DFT results

Crystal, Space group, Method, Result
Ca-Rh-Ga compound Ca2Rh2Ga3, C2/m, r2SCAN meta-GGA, average Bader volume of Ca 14.2 Å^3; average Bader volume of Rh 24.3 Å^3; average Bader volume of Ga 19.6 Å^3
Tm-Bi compound Tm5Bi3, Pnma, r²SCAN+rVV10, average Bader volume of Tm 19.9 Å^3; average Bader volume of Bi 40.1 Å^3
In2HfF6, P-3m1, r²SCAN+rVV10, average Bader volume of In 26.6 Å^3; average Bader volume of Hf 9.7 Å^3; average Bader volume of F 15.5 Å^3
strontium silver neptunium sulfide (Sr2Ag2NpS5), C2/m, r2SCAN meta-GGA, average Bader volume of Ag 20.6 Å^3; average Bader volume of Sr 19.1 Å^3; average Bader volume of Np 19.1 Å^3; average Bader volume of S 27.7 Å^3
potassium neptunium iridium oxide (K2NpIr3O12), R-3m, r2SCAN meta-GGA, average Bader volume of K 23.6 Å^3; average Bader volume of Np 14.1 Å^3; average Bader volume of Ir 10.9 Å^3; average Bader volume of O 14.5 Å^3
strontium iron hafnium nitride (SrFeHf2N4), Cmcm, r2SCAN meta-GGA, average Bader volume of Sr 15.8 Å^3; average Bader volume of Fe 9.2 Å^3; average Bader volume of Hf 11.0 Å^3; average Bader volume of N 13.8 Å^3
tantalum iron germanide (TaFeGe), Pnma, r2SCAN meta-GGA, average Bader volume of Ta 14.9 Å^3; average Bader volume of Fe 12.1 Å^3; average Bader volume of Ge 16.6 Å^3
Mn3S4, Fd-3m, r2SCAN meta-GGA, average Bader volume of Mn 11.4 Å^3; average Bader volume of S 24.6 Å^3